DFT results

the MgYPdAg (110) surface (F4̄3m, #216) (film thickness 7.2 Å) was studied in HSE06 (remark: doubtful: it includes the strain energy of another functional's geometry), where its surface energy per unit area equals 0.93 J/m^2.
When Fe2O3 (haematite, R-3c) is measured, the mean surface energy is 1.357 J/m² (surface free energy in vacuo). Within rigid-ion Morse (force field), the (10-11) surface of Fe2O3 (R-3c) (7.8 Å film) is found to have a surface energy per unit area of 4.16 J/m^2.
the NiAgSe₃ (010) surface (C2/m, #12) (film thickness 5.8 Å) was studied in BEEF-vdW (remark: doubtful: it includes the strain energy of another functional's geometry), where its surface energy per unit area equals 0.50 J/m^2.
the MoGe₂ (0001) surface (P6₂22, #180) (film thickness 9.0 Å) was studied in AM05 (remark: doubtful: it includes the strain energy of another functional's geometry), where its surface energy per unit area equals 1.63 J/m^2.
The (001) surface of TiMnO4 (P2/c) (7.3 Å film) was studied in PBEsol+U (remark: not the ground state; doubtful: it includes the strain energy of another functional's geometry), where its surface energy per unit area equals 1.63 J/m^2.
Within PBEsol, the Co₄Pt₅Ni (110) surface (P4/mmm, #123) (film thickness 5.7 Å) is found to have a surface energy per unit area of 2.60 J/m^2.
Within PET-OMat-S (machine-learned potential), the Ni₂Cu (100) surface (C2/c, #15) (film thickness 9.5 Å) is found to have a surface energy per unit area of 2.23 J/m^2.
Within HSE06, the (110) surface of Sc3Se (I-4) (7.8 Å film) (remark: doubtful: it includes the strain energy of another functional's geometry) is found to have a surface energy per unit area of 1.04 J/m^2.
The (100) surface of Cs2GeCl5Br (I4mm) (11.0 Å film) was studied in LDA (remark: doubtful: it includes the strain energy of another functional's geometry), where its surface energy per unit area equals 0.17 J/m^2.
Within r2SCAN+SOC, the (111) surface of L12 YPd3 (Pm-3m) (11.7 Å film) is found to have a surface energy per unit area of 1.50 J/m^2.
The (110) surface of Mg3Au4Zn (P4/mmm) (4.6 Å film) was studied in r2SCAN+SOC (remark: doubtful: it includes the strain energy of another functional's geometry), where its surface energy per unit area equals 0.89 J/m^2.
Within r2SCAN+SOC, the FrLiPo (100) surface (P4/nmm, #129) (film thickness 12.9 Å) (remark: doubtful: it includes the strain energy of another functional's geometry) is found to have a surface energy per unit area of 0.24 J/m^2.